formula; symmetry; case; functional; acoustic-phonon contribution to the hole resistivity, to the nearest 5% [%]; valence-band DOS mass m*_DOS based on HSE06 band energies [m_e]
InAl₃Sb₄; P3m1; carriers: holes; PBEsol, with HSE06's band energies; 5; 0.36